NaAgPuSe3 (Cmcm) by r2SCAN+rVV10 -> n-type DOS effective mass 6.8 m0, conduction-band effective DOS at 300 K 4.5e+20 per cm³, spacing of the two lowest conduction bands in the spin channel of the CBM 0.00 eV, effective mass of holes 1.9 m0, hole DOS mass mdh 2.9 m0, VB effective density of states at 300 K 1.2e+20 per cm³
SrCaMgSbAs (Cmc21) by r2SCAN+rVV10 -> n-type DOS effective mass 0.47 m0, conduction-band effective DOS at 300 K 8e+18 per cm³, splitting between the lowest and second-lowest conduction bands 1.28 eV, effective mass of holes 0.38 m0, hole DOS mass mdh 0.51 m0, VB effective density of states at 300 K 9.1e+18 per cm³
NaGaTeS (I212121) by r2SCAN+rVV10 -> n-type DOS effective mass 0.26 m0, conduction-band effective DOS at 300 K 3.3e+18 per cm³, splitting between the lowest and second-lowest conduction bands 0.66 eV, effective mass of holes 0.62 m0, hole DOS mass mdh 0.64 m0, VB effective density of states at 300 K 1.3e+19 per cm³
C20H12F4N2 (P21/c) by r2SCAN+rVV10 -> n-type DOS effective mass 7.3 m0, conduction-band effective DOS at 300 K 4.9e+20 per cm³, splitting between the lowest and second-lowest conduction bands 0.00 eV, effective mass of holes 7.1 m0, hole DOS mass mdh 7.1 m0, VB effective density of states at 300 K 4.8e+20 per cm³